formula  space group  case  functional  remark  Zn 2p binding energy shift with respect to the pristine bulk [eV]  initial-state contribution to the Zn 2p core-level shift relative to the perfect crystal [eV]  final-state contribution to the Zn 2p core-level shift relative to the perfect crystal [eV]
IGZO  P2/m  nearest-neighbor Vac_O–Zn_Ga pair, Ga and Zn ordered in rows, charge +1, on the O site with 2 Ga at 1.88 to 2.15 Å and 2 Zn at 1.97 Å, atom: Zn with 4 O at 1.92 to 2.13 Å, 2.2 Å from the defect  r2SCAN ΔSCF  such values missed their lab check, which had only other elements  1.16  1.35  -0.19